formula & symmetry & system & theory & remark & result \\
\hline
ordered Cd$_{0.5}$Zn$_{0.5}$O & Cm, #8 & -4.5% (001) biaxial strain & r2SCAN & doubtful & elastic strain energy 23.34 meV per atom \\
ordered Sn$_{1.5}$Ge$_{0.5}$SiN$_4$ & C2, #5 & uniaxial strain ε = -0.8% along [010] & PET-OMAD-S (machine-learned potential) & - & elastic strain energy 0.217 meV per atom; uniaxial tensile stress (negative in compression) -0.735 GPa \\
ordered Sn$_{0.25}$Ge$_{0.5}$Si$_{0.25}$O$_2$ & P2/m, #10 & -0.5% (001) biaxial strain & PBEsol & - & elastic strain energy 0.600 meV per atom; average in-plane normal stress (+ tensile, − compressive) -1.729 GPa \\
4H-ZnS & - & +1.5% biaxial strain in (0001), no Poisson relaxation & PET-OMat-S+D3(BJ) (machine-learned potential) & - & elastic strain energy 4.708 meV per atom; average in-plane normal stress (+ tensile, − compressive) 2.537 GPa \\
MnFeCo$_3$Ni$_3$ & R$\bar{3}$m, #166 & +1.6% (0001) biaxial strain & PBEsol & doubtful & elastic strain energy 7.391 meV per atom \\
Cu2InAlO4 & P-6m2 & +1% uniaxial strain along [0001] & PBEsol & - & elastic strain energy 1.281 meV per atom; uniaxial tensile stress (negative in compression) 3.641 GPa \\
rhombohedral Al$_4$C$_3$ & - & +4.5% (11$\bar{2}$0) biaxial strain & PBEsol & - & elastic strain energy 48.00 meV per atom; average in-plane normal stress (+ tensile, − compressive) 13.94 GPa \\
Ti$_3$VO$_8$ & C2/m, #12 & +1.5% biaxial strain in (100), no Poisson relaxation & MACE-MPA-0 (machine-learned potential) & - & elastic strain energy 7.090 meV per atom; average in-plane normal stress (+ tensile, − compressive) 6.931 GPa \\
HfSSe & P3m1, #156 & -3.6% (0001) biaxial strain & PBE+D3(BJ) & - & elastic strain energy 32.55 meV per atom; average in-plane normal stress (+ tensile, − compressive) -6.213 GPa \\
RuRh3Co2 & C2/m & +2.4% biaxial strain in the (001) plane & PBEsol & doubtful & elastic strain energy 24.28 meV per atom \\
CaTaO3 & Pm-3m & -1.5% uniaxial strain along [110] & SevenNet-l3i5 (machine-learned potential) & - & elastic strain energy 0.724 meV per atom; uniaxial tensile stress (negative in compression) -1.190 GPa \\
Bi$_7$AsSe$_4$ & P3m1, #156 & [1$\bar{1}$00], [0001] shear strain component = +3% & GFN1-xTB (tight binding) & - & elastic strain energy -4.794 meV per atom; shearing stress (τ) -0.544 GPa \\
Ag$_3$CuCo$_2$Sn$_2$ & Amm2, #38 & uniaxial strain ∥ [100]: +3%, transverse dimensions constant & CHGNet 0.3.0 (machine-learned potential) & - & elastic strain energy 6.063 meV per atom; uniaxial tensile stress (negative in compression) 3.653 GPa \\
TiSi2O6 & C2 & +0.8% biaxial strain in the (001) plane & rigid-ion Morse (force field) & - & elastic strain energy 0.390 meV per atom; average in-plane normal stress (+ tensile, − compressive) 0.525 GPa \\
Li$_2$FeNi$_3$O$_8$ & R$\bar{3}$m, #166 & uniaxial strain ∥ [0001]: +3%, transverse dimensions constant & PBEsol & doubtful & elastic strain energy 6.399 meV per atom; uniaxial tensile stress (negative in compression) 7.910 GPa \\
TaWS4 & - & sheet, +3% uniaxial strain along a shortest lattice vector & CHGNet 0.3.0 (machine-learned potential) & - & elastic strain energy 5.200 meV per atom; uniaxial stress as force per unit width (positive for tension) 1.703 N/m \\
MnBi$_2$Te$_4$ & R$\bar{3}$m, #166 & uniaxial strain ε = -4.5% along [11$\bar{2}$0] & PET-OMat-S+D3(BJ) (machine-learned potential) & - & elastic strain energy 9.168 meV per atom; uniaxial tensile stress (negative in compression) -2.119 GPa \\
Ti$_3$W$_9$Al$_4$ & C2, #5 & +0.8% (001) biaxial strain & EAM (force field) & - & elastic strain energy 3.101 meV per atom; average in-plane normal stress (+ tensile, − compressive) 3.589 GPa \\
Zr2S2SeTe & - & sheet, +3% biaxial strain in its plane & PET-MAD-S 1.6 (machine-learned potential) & - & elastic strain energy 18.46 meV per atom; average in-plane stress (tensile positive) 2.238 N/m \\
cubic BaTiO$_3$ & - & -3% (111) biaxial strain & PET-MAD-S 1.6 (machine-learned potential) & - & elastic strain energy 28.87 meV per atom; average in-plane normal stress (+ tensile, − compressive) -12.66 GPa \\
Ti$_{2}$KCP & P4mm & -1.5% equibiaxial strain in (110) & PBEsol & - & elastic strain energy 3.604 meV per atom; average in-plane normal stress (+ tensile, − compressive) -1.829 GPa \\
YMo$_4$N$_5$ & P4/mmm, #123 & uniaxial strain ε = -1.5% along [001] & PET-OMAD-S (machine-learned potential) & - & elastic strain energy 1.911 meV per atom; uniaxial tensile stress (negative in compression) -2.242 GPa \\
La$_2$NP & R$\bar{3}$m, #166 & -3% (0001) biaxial strain & PET-MAD-S 1.6 (machine-learned potential) & - & elastic strain energy 19.79 meV per atom; average in-plane normal stress (+ tensile, − compressive) -5.071 GPa \\
ordered InP$_{0.6}$As$_{0.4}$ & R3m, #160 & uniaxial strain ∥ [0001]: +1.5%, transverse dimensions constant & SevenNet-0 (machine-learned potential) & - & elastic strain energy 1.595 meV per atom; uniaxial tensile stress (negative in compression) 1.222 GPa \\